First-principles data

Formula, Space group, Method, Result
Th2OsInPb, P21/m, r2SCAN meta-GGA, mean Bader charge (Th) 1.49 e; mean Bader charge (Os) -2.11 e; mean Bader charge (In) -0.19 e; mean Bader charge (Pb) -0.68 e
La2CoZnSb, P4/mmm, r²SCAN+rVV10, mean Bader charge (La) 1.28 e; mean Bader charge (Co) -0.96 e; mean Bader charge (Zn) -0.08 e; mean Bader charge (Sb) -1.52 e
Sc2Ir3Si, P63/mmc, r2SCAN meta-GGA, mean Bader charge (Sc) 1.63 e; mean Bader charge (Ir) -1.40 e; mean Bader charge (Si) 0.94 e
K3NaIn2Br6, C2/m, r²SCAN+rVV10, mean Bader charge (K) 0.84 e; mean Bader charge (Na) 0.89 e; mean Bader charge (In) 0.71 e; mean Bader charge (Br) -0.80 e
ZnZr4N3, P63/mmc, r2SCAN meta-GGA, mean Bader charge (Zn) -1.11 e; mean Bader charge (Zr) 1.76 e; mean Bader charge (N) -1.97 e
LiCdCoF6, C2/c, r²SCAN+U, mean Bader charge (Li) 0.92 e; mean Bader charge (Cd) 1.56 e; mean Bader charge (Co) 2.00 e; mean Bader charge (F) -0.75 e
La2FeGa10, I4/mmm, r2SCAN meta-GGA, mean Bader charge (La) 1.45 e; mean Bader charge (Fe) -0.12 e; mean Bader charge (Ga) -0.28 e
YB5O9, P21/c, r2SCAN meta-GGA, mean Bader charge (Y) 2.38 e; mean Bader charge (B) 2.44 e; mean Bader charge (O) -1.62 e
Ba2Ag2SbP, P-6m2, r²SCAN+rVV10, mean Bader charge (Ba) 1.34 e; mean Bader charge (Ag) -0.25 e; mean Bader charge (Sb) -0.93 e; mean Bader charge (P) -1.24 e
SrPt2InSn, P21/m, r2SCAN meta-GGA, mean Bader charge (Sr) 1.45 e; mean Bader charge (Pt) -1.25 e; mean Bader charge (In) 0.56 e; mean Bader charge (Sn) 0.49 e
Ag5BiF8, I-4, r2SCAN meta-GGA, mean Bader charge (Ag) 0.76 e; mean Bader charge (Bi) 2.25 e; mean Bader charge (F) -0.76 e
Ba2MgZn4In3, P-4m2, r2SCAN meta-GGA, mean Bader charge (Ba) 1.22 e; mean Bader charge (Mg) 1.29 e; mean Bader charge (Zn) -0.59 e; mean Bader charge (In) -0.45 e
RbLi4Ag3Cl12, Im-3, r2SCAN meta-GGA, mean Bader charge (Rb) 0.87 e; mean Bader charge (Li) 0.92 e; mean Bader charge (Ag) 0.89 e; mean Bader charge (Cl) -0.60 e
Sr2(CN2)Br2, C2/m, r2SCAN meta-GGA, mean Bader charge (Sr) 1.62 e; mean Bader charge (C) 1.72 e; mean Bader charge (N) -1.67 e; mean Bader charge (Br) -0.80 e
InMo6Se8 Chevrel phase, -, r2SCAN meta-GGA, mean Bader charge (In) 0.80 e; mean Bader charge (Mo) 0.86 e; mean Bader charge (Se) -0.74 e
Zr3Ti2Sn3, P63/mcm, r2SCAN meta-GGA, mean Bader charge (Zr) 1.05 e; mean Bader charge (Ti) 0.99 e; mean Bader charge (Sn) -1.70 e